First-principles data

amorphous Hf<sub>2</sub>Si<sub>2</sub>O<sub>5</sub>N<sub>2</sub> with one added Cu atom, net charge +1, Fermi energy at midgap, cell average over ground-state sites by DD-PBE0 on r²SCAN geometries (remark: not checked against measurements; a learned potential made the glass) => solution energy with a gas-phase Cu atom as reference -2.28 eV
hydrogenated amorphous carbon (a-C:H) with 36% H (modelled as C96H54), one Xe atom, at one cell's lowest site, centred 2.94 Å from the nearest atom of the undisturbed glass, closest contact Xe to H 2.96 Å by PBE0-D3(BJ) on r²SCAN+rVV10 geometries (remark: not checked against measurements; the glass is a bond-switching model) => incorporation energy relative to the isolated gas species (negative if bound) -0.47 eV
amorphous Al<sub>2</sub>O<sub>3</sub> with one added Cd atom, net charge +1, Fermi energy at midgap, cell average over ground-state sites by r²SCAN (remark: not checked against measurements; a learned potential made the glass) => solution energy referenced to bulk Cd 1.92 eV, solution energy with a gas-phase Cd atom as reference 0.85 eV
cobalt disilicide (#225), substitutional Ru on the Si site by RPBE on r²SCAN geometries (remark: not checked against measurements) => E<sub>sol</sub>(Ru), μ_Ru = E<sub>bulk</sub>(Ru), μ_Si = E<sub>bulk</sub>(Si) 0.69 eV
densified form of amorphous SiO<sub>2</sub>, one He atom, deepest energy well in a single cell, centered 2.86 Å from the closest atom of the undisturbed matrix, with a closest contact of 2.87 Å between He and O by r²SCAN on r²SCAN+rVV10 geometries (remark: not checked against measurements; the glass is a bond-switching model) => incorporation energy relative to the isolated gas species (negative if bound) 0.02 eV
iridium (#225), substitutional Ru by optB86b-vdW on r²SCAN geometries (remark: not checked against measurements) => solution energy of Ru relative to bulk Ru -0.18 eV
dimolybdenum nitride (#141), substitutional Ni on the Mo site by PBEsol on r²SCAN geometries (remark: not checked against measurements; the host's order may not be its lowest; the perfect host can distort, which makes this less sure; may not be converged with the cell's size) => E<sub>sol</sub>(Ni), μ_Ni = E<sub>bulk</sub>(Ni), μ_Mo = E<sub>bulk</sub>(Mo) 0.43 eV
amorphous Si<sub>3</sub>N<sub>4</sub> with one added Ni atom, net charge +1, Fermi energy at midgap, cell average over ground-state sites by PBEsol on r²SCAN geometries (remark: not checked against measurements; a learned potential made the glass; the guest binds to a flaw of the glass in some cells) => solution energy referenced to bulk Ni 1.47 eV, solution energy with a gas-phase Ni atom as reference -3.98 eV
tungsten monocarbide (#187), interstitial Ag atom by r²SCAN (remark: not checked against measurements; it pushes an atom of C off its site) => solution energy of Ag relative to bulk Ag 13.86 eV
a-SiOCN containing 11 at.% H (Si<sub>40</sub>O<sub>40</sub>N<sub>18</sub>C<sub>10</sub>H<sub>14</sub> cell), one Xe atom, deepest energy well in a single cell, centered 3.18 Å from the closest atom of the undisturbed matrix, with a closest contact of 3.20 Å between Xe and H by r²SCAN on r²SCAN+rVV10 geometries (remark: not checked against measurements; the glass is a bond-switching model) => incorporation energy relative to the isolated gas species (negative if bound) -0.11 eV
low-k organosilicate glass (SiCOH) with a 2:3 CH3:Si ratio (Si<sub>27</sub>C<sub>18</sub>O<sub>45</sub>H<sub>54</sub> supercell), one Kr atom, deepest energy well in a single cell, centered 3.12 Å from the closest atom of the undisturbed matrix, with a closest contact of 3.15 Å between Kr and H by PBE0-D3(BJ) on r²SCAN+rVV10 geometries (remark: not checked against measurements; the glass is a bond-switching model) => incorporation energy relative to the isolated gas species (negative if bound) -0.25 eV
amorphous Ru<sub>50</sub>Ta<sub>50</sub> with one added Mg atom, geometry-optimized from the largest cavities, site average by RPBE on r²SCAN geometries (remark: not checked against measurements; a learned potential made the glass) => solution energy referenced to bulk Mg 0.87 eV